compound, symmetry, system, theory, result
Ho2ScHfRe6Os2, P3m1, (10-12) surface, PBEsol, E_surf 2.7 J m⁻²
cesium praseodymium fluoride CsPrF4, Pnma, -, r2SCAN+rVV10, ρ 5.59 g/cm³; formation energy with respect to competing phases -19 meV atom⁻¹
VOsB4, Pmma, interstitial H, r²SCAN, single-atom hydrogen binding energy in the host -0.36 eV; excess volume of the cell with one added H atom over the pristine cell 2.1 Å³; change in total magnetic moment of the cell on adding one H atom 0.00 μB
LiHf3NiPt2AlSn2, Imm2, -, PBEsol, ρ 11.58 g/cm³; formation energy with respect to competing phases 34 meV atom⁻¹
CoNi3Si6P2, R-3m, "(11-20) surface, spin-unpolarized", r²SCAN, E_surf 1.1 J m⁻²
magnesium zinc oxide Mg3ZnO4, R-3m, (01-18) surface, r2SCAN+rVV10, E_surf 1.2 J m⁻²
titanium copper phosphide Ti2Cu2P3, P63/mmc, (0001) surface, r²SCAN, work function Φ 4.3 eV
BaBi2O6, P-31m, -, "r2SCAN for the defects, against the other code's G0W0 band edges", p-type Fermi-level pinning energy relative to the G₀W₀ valence band maximum 1.54 eV; E_CBM(G0W0) − EF at the n-type doping limit -1.14 eV
Sn2SeS, R3m, (0001) surface, r2SCAN+rVV10, E_surf 0.1 J m⁻²
hafnium titanium tungsten carbide HfTi2WC4, P63/mmc, (10-12) surface, r²SCAN, E_surf 3.1 J m⁻²
magnesium titanium vanadium oxide MgTiV4O9, P-3, (01-12) surface, r²SCAN, "r2SCAN E_ads(H2, molecular) -0.27 eV"
bismuth indium tin telluride BiInSn6Te8, Fm-3m, -, r2SCAN+rVV10, magnetization M 0.0 μB/atom
magnesium gallium tin phosphide MgGa3SnP5, C2221, -, r²SCAN, cell volume per atom 22 Å³/atom
intermetallic Sc2Co3Ga, P63/mmc, (10-13) surface, r²SCAN, E_surf 1.9 J m⁻²
zinc iron titanium oxide Zn11Fe6Ti6O32, R3, -, r2SCAN+U, ρ 5.13 g/cm³; formation energy with respect to competing phases 46 meV atom⁻¹
Li2SbAs, I-4, -, r²SCAN, magnetization M 0.0 μB/atom